First-principles data

rhombohedral Ru5 W2 [R$\bar{3}$m, #166]
functional: GGA-PBEsol
mean density of states in a window of roughly ±0.2 eV centred on E$_{F}$: 1.121 states/eV per atom

monoclinic Cu1 K2 Li2 Pd1 S4 [Cm, #8]
functional: HSE
mean density of states in a window of roughly ±0.2 eV centred on E$_{F}$: 0.216 states/eV per atom

La2GaAl2Pb [P-6m2], on the lattice of La2GaAl2Ge
functional: HSE
mean density of states in a window of roughly ±0.2 eV centred on E$_{F}$: 0.334 states/eV per atom

trigonal Cu1 In1 Ni1 Sn2 [P3m1, #156], on the lattice of CuAuNiSn2
functional: SG4
mean density of states in a window of roughly ±0.2 eV centred on E$_{F}$: 0.373 states/eV per atom

TaNbCo3Al3 [P4mm], +2% biaxial strain in the (001) plane
functional: LDA
mean density of states in a window of roughly ±0.2 eV centred on E$_{F}$: 0.824 states/eV per atom

orthorhombic V1 Zr3 [Cmcm, #63], on the lattice of Nb3V
functional: MS1
mean density of states in a window of roughly ±0.2 eV centred on E$_{F}$: 1.185 states/eV per atom

Hf6ZnBi2 [P-62m]
functional: LDA
mean density of states in a window of roughly ±0.2 eV centred on E$_{F}$: 0.447 states/eV per atom

Hf3Nb3Ge2Si [P-62m]
functional: mBEEF
mean density of states in a window of roughly ±0.2 eV centred on E$_{F}$: 0.513 states/eV per atom

Mn3Co [P63/mmc], at 2 GPa
functional: r²SCAN
mean density of states in a window of roughly ±0.2 eV centred on E$_{F}$: 1.099 states/eV per atom
VRH shear modulus G: 160.2 GPa
isotropic Young's modulus in the Voigt–Reuss–Hill (VRH) scheme: 410.8 GPa
elastic modulus C$_{11}$: 513.8 GPa
elastic modulus C$_{12}$: 224.2 GPa
elastic modulus C$_{13}$: 186.1 GPa

cubic Mn2 Os1 Si1 [F$\bar{4}$3m, #216], on the lattice of Mn2FeSi
functional: r²SCAN
remark: doubtful
mean density of states in a window of roughly ±0.2 eV centred on E$_{F}$: 0.296 states/eV per atom
mean carrier speed at the Fermi energy: 2.915 10⁵ m/s
spin polarization P close to the Fermi level: 98.92 %
maximum site-projected spin moment: 2.890 μB

monoclinic Ge1 Ni1 Si1 Zr2 [C2/m, #12], -1.2% biaxial strain in the (001) plane
functional: r²SCAN+rVV10
mean density of states in a window of roughly ±0.2 eV centred on E$_{F}$: 0.534 states/eV per atom

orthorhombic Mn4 Nb1 Ti3 [Pmmm, #47], +4.5% shear strain between [010] and [100]
functional: r²SCAN
mean density of states in a window of roughly ±0.2 eV centred on E$_{F}$: 0.955 states/eV per atom
strain energy E$_{s}$: 4.696 meV/atom
shearing stress (τ): 2.529 GPa

tetragonal Ca1 Ge2 [P4$_{2}$/mnm, #136]
functional: r²SCAN
mean density of states in a window of roughly ±0.2 eV centred on E$_{F}$: 0.279 states/eV per atom

orthorhombic Pd1 Sn4 [Ccce, #68], +3% uniaxial strain along [100], other dimensions held
functional: WC
remark: doubtful
mean density of states in a window of roughly ±0.2 eV centred on E$_{F}$: 0.430 states/eV per atom

tetragonal B1 Ba1 Pt3 [P4mm, #99]
functional: SCAN
mean density of states in a window of roughly ±0.2 eV centred on E$_{F}$: 0.449 states/eV per atom

LaSiBi2 [P4/mmm]
functional: MS-PBEl
remark: doubtful
mean density of states in a window of roughly ±0.2 eV centred on E$_{F}$: 0.615 states/eV per atom
mean carrier speed at the Fermi energy: 7.115 10⁵ m/s

monoclinic Al1 Cr5 [C2/m, #12]
functional: WC
mean density of states in a window of roughly ±0.2 eV centred on E$_{F}$: 0.690 states/eV per atom

monoclinic Co1 Fe3 Pt2 [P2/m, #10], -1.2% biaxial strain in the (010) plane
functional: r²SCAN
mean density of states in a window of roughly ±0.2 eV centred on E$_{F}$: 0.403 states/eV per atom
spin polarization P close to the Fermi level: -40.42 %
maximum site-projected spin moment: 3.104 μB

cubic Co1 Mo1 Si1 [F$\bar{4}$3m, #216]
functional: LDA
mean density of states in a window of roughly ±0.2 eV centred on E$_{F}$: 1.537 states/eV per atom
mean carrier speed at the Fermi energy: 1.857 10⁵ m/s
maximum site-projected spin moment: 0.001 μB

tetragonal Ir1 Pd1 Si2 [P4mm, #99]
functional: LDA
mean density of states in a window of roughly ±0.2 eV centred on E$_{F}$: 0.357 states/eV per atom
mean carrier speed at the Fermi energy: 5.375 10⁵ m/s

MnP-type VS, +1.6% uniaxial strain along [100]
functional: LDA
mean density of states in a window of roughly ±0.2 eV centred on E$_{F}$: 0.965 states/eV per atom

V2CoSn [Immm], on the lattice of V2CoGa
functional: WC
mean density of states in a window of roughly ±0.2 eV centred on E$_{F}$: 0.754 states/eV per atom
mean carrier speed at the Fermi energy: 3.063 10⁵ m/s

rhombohedral Al4 Au1 Ni2 [R$\bar{3}$m, #166]
functional: r²SCAN+rVV10
mean density of states in a window of roughly ±0.2 eV centred on E$_{F}$: 0.419 states/eV per atom

V5Cu [P4/mmm], on the lattice of Nb5Cu
functional: BLYP
mean density of states in a window of roughly ±0.2 eV centred on E$_{F}$: 1.613 states/eV per atom

tetragonal C4 Cr4 Sc1 [I4/m, #87], +0.5% uniaxial strain along [110]
functional: r²SCAN
mean density of states in a window of roughly ±0.2 eV centred on E$_{F}$: 0.741 states/eV per atom
strain energy E$_{s}$: 0.123 meV/atom
uniaxial stress σ (positive in tension): 0.873 GPa

orthorhombic B4 Cr1 W3 [Imm2, #44], +1.5% uniaxial strain along [100], other dimensions held
functional: r²SCAN
mean density of states in a window of roughly ±0.2 eV centred on E$_{F}$: 0.411 states/eV per atom
strain energy E$_{s}$: 3.875 meV/atom
uniaxial stress σ (positive in tension): 8.356 GPa

tetragonal Cu1 Pd1 Sn4 [P4/mmm, #123], +1.5% uniaxial strain along [001]
functional: r²SCAN
mean density of states in a window of roughly ±0.2 eV centred on E$_{F}$: 0.319 states/eV per atom
strain energy E$_{s}$: 0.920 meV/atom
uniaxial stress σ (positive in tension): 0.935 GPa

tetragonal Al4 Pd5 Y1 [P4/mmm, #123], +1.5% uniaxial strain along [100], other dimensions held
functional: SCAN+rVV10
remark: doubtful
mean density of states in a window of roughly ±0.2 eV centred on E$_{F}$: 0.368 states/eV per atom

cubic Br6 Rb2 U1 [Fm$\bar{3}$m, #225], +1.5% biaxial strain in the (001) plane
functional: GGA-PBEsol
remark: doubtful
mean density of states in a window of roughly ±0.2 eV centred on E$_{F}$: 1.111 states/eV per atom
spin polarization P close to the Fermi level: 100 %

monoclinic Ag1 Au3 Sn3 [Cm, #8], -0.5% biaxial strain in the (100) plane
functional: LDA
mean density of states in a window of roughly ±0.2 eV centred on E$_{F}$: 0.378 states/eV per atom

tetragonal Ge3 Pb1 [I$\bar{4}$2d, #122]
functional: LAK
mean density of states in a window of roughly ±0.2 eV centred on E$_{F}$: 0.065 states/eV per atom

Co2NiAl [Fm-3m], +1.6% uniaxial strain along [111], other dimensions held
functional: GGA-PBEsol
mean density of states in a window of roughly ±0.2 eV centred on E$_{F}$: 0.975 states/eV per atom
mean carrier speed at the Fermi energy: 2.179 10⁵ m/s
spin polarization P close to the Fermi level: -50.19 %
maximum site-projected spin moment: 1.008 μB
spin-orbit-induced magnetic anisotropy energy (positive for an easy axis): 0.003 meV/atom
magnetocrystalline anisotropy energy density (positive for an easy axis): 0.046 MJ/m³